[rev-vdW-DF2] GeS (germanium monosulfide) in F-43m: formation energy = -0.03 eV/atom [lab value: GeS (Pnma): formation enthalpy -69 kJ/mol (298 K)]
[GGA-PBE] Mg2TiGeO6 in R3 (remark: doubtful: it includes the strain energy of another functional's geometry): formation energy = -2.49 eV/atom
[SevenNet-l3i5 (machine-learned potential)] GeHfO4 in Cmmm: formation energy = -2.52 eV/atom
[DFT-LDA] CrCoF2Cl2 in Cmmm: formation energy = -1.42 eV/atom
[rev-vdW-DF2] PbSiCSn in P3m1: formation energy = 0.59 eV/atom
[PW91] LaScO3 (lanthanum scandate) in P3m1 (remark: doubtful: it includes the strain energy of another functional's geometry): formation energy = -3.36 eV/atom
[GGA-PBEsol] In3AlP2As2 in Pmm2: formation energy = -0.26 eV/atom
[SCAN] ZrC in R-3m (remark: doubtful: it includes the strain energy of another functional's geometry): formation energy = 0.08 eV/atom [lab value: ZrC (Fm-3m): formation enthalpy -44.4 kcal/mol (298 K)]